Simulation summary

Co2CuIn [P4/mmm]
functional: MACE-MPA-0 (machine-learned potential)
remark: doubtful: it relaxed to a cell whose proportions differ from the given one's by over 8%
shear modulus (VRH average): 54.13 GPa
Hill Young's modulus EH: 143.0 GPa
C11: 186.6 GPa
C12: 123.0 GPa
C13: 113.0 GPa
C33: 143.6 GPa

Rb3ClBr2 [P-3m1]
functional: SevenNet-l3i5 (machine-learned potential)
E_f: -1.89 eV atom⁻¹

MgZn6Se5Te2 [R3m], -0.8% (0001) biaxial strain
functional: PET-OMAD-S (machine-learned potential)
volume per atom: 24.2 Å3/atom

HfTiNbPb [P4mm]
functional: r2SCAN+SOC
volume per atom: 20.0 Å3/atom

BiSbTe [Pnma], on the lattice of BiAsTe
functional: PBEsol
incompressibility: 65 GPa

β-O [R-3m], +1% (0001) biaxial strain
functional: rVV10
me*: 3.05 m₀

fergusonite LuNbO4 [C2/c], ε_[010] = +1%, uniaxial
functional: HSE06
calculated smallest direct gap: 5.416 eV
harmonic mean of the directional hole effective masses: 1.689 m₀
energy difference ΔE with respect to the unstrained lattice: 0.747 meV per atom
uniaxial stress σ (positive in tension): 1.988 GPa

BaPt4Ag [F-43m]
functional: HISS
calculated band-gap energy: 0.00 eV

ZrAu3S4 [P-43m]
functional: r²SCAN
mass per unit volume: 6.398 g cm⁻³
average nearest-neighbour interatomic distance: 2.480 Å
cell length a: 5.947 Å
mean distance d_avg of the 4 nearest atoms from the Au site: 2.535 Å

Pb3Hg2S4Te [R3m], under an applied pressure of 2 GPa
functional: LDA
electronic density of states near the Fermi level (within about 0.2 eV): 0.122 states/eV per atom

W2ReTe4Se2 [P3m1]
functional: MS-PBEl
electronic density of states near the Fermi level (within about 0.2 eV): 0.215 states/eV per atom

TiNbBi [P4/nmm]
functional: AM05
calculated band-gap energy: 0.00 eV

C4H10N2O2 [Pnma], -0.8% (100) biaxial strain
functional: r2SCAN+D3(BJ)
me*: 2.11 m₀

Fe5Co6Ga [Cmmm], +1.5% shear deformation between [001] and [010]
functional: PBEsol
calculated band-gap energy: 0.00 eV

Mg2Y2MnS6 [C2/m]
functional: HSE06
calculated band-gap energy: 2.37 eV

Hf4SnSe6Te4 [P3m1]
functional: HSE06
calculated band-gap energy: 0.00 eV

P2O3 [P21/m]
functional: rev-vdW-DF2
remark: doubtful
harmonic mean of the directional hole effective masses: 2.805 m₀

Ca2Co3Ag [R-3m]
functional: MACE-MPA-0 (machine-learned potential)
E_f: 0.09 eV atom⁻¹

CoFe3N4 [Pc]
functional: MACE-MPA-0 (machine-learned potential)
volume per atom: 9.5 Å3/atom

YScTa2O8 [I-4]
functional: PBEsol
E_f: -3.28 eV atom⁻¹

Zr3S2Te2Se2 [P1], P1 configuration, 40% heteroatomic pairs
functional: r2SCAN+D3(BJ)
energy relative to the P1 ordering with 67% unlike pairs: 0.979 meV per atom

C4H4I2ZnN2 [Imma], under an applied pressure of 6 GPa
functional: rVV10
harmonic mean of the directional hole effective masses: 0.423 m₀

HfZrPt12In2 [I4/mmm]
functional: PBEsol
electronic density of states near the Fermi level (within about 0.4 eV): 0.481 states/eV per atom
shear modulus (VRH average): 90.63 GPa
Hill Young's modulus EH: 241.3 GPa
C11: 377.4 GPa
C12: 145.4 GPa
C13: 193.1 GPa

Ta4Ti5 [I4/mmm]
functional: SG4
E_f: 0.09 eV atom⁻¹

La2Rh4FeBi3 [P-4m2]
functional: r²SCAN
remark: not the ground state
volume per atom: 22.1 Å3/atom

TiMnCrO6 [P312]
functional: SevenNet-l3i5 (machine-learned potential)
remark: not the ground state
volume per atom: 10.0 Å3/atom

Rh2Pt3 [R-3m]
functional: PET-OMat-S (machine-learned potential)
incompressibility: 239 GPa

TlCu2InCl6 [R-3], ε_[11-20] = -1.5%, uniaxial
functional: PBEsol
volume per atom: 26.9 Å3/atom

Ta2PdS6 [C2/m], +1% biaxial strain in the (100) plane
functional: r2SCAN+D3(BJ)
remark: doubtful: the gap is so narrow that the bands may be crossed or inverted
calculated smallest direct gap: 0.392 eV

CsH5P2O8 [P-1], -1.5% biaxial strain in the (100) plane
functional: HSE06
calculated band-gap energy: 7.68 eV

BaSrGa6AlIn [Imm2], +2% (010) biaxial strain
functional: r²SCAN
remark: doubtful
electronic density of states near the Fermi level (within about 0.4 eV): 0.280 states/eV per atom
energy difference ΔE with respect to the unstrained lattice: 5.030 meV per atom

Sr2AlNbO6 [Fm-3m], +2.25% biaxial strain in the (111) plane
functional: r2SCAN+rVV10
volume per atom: 12.1 Å3/atom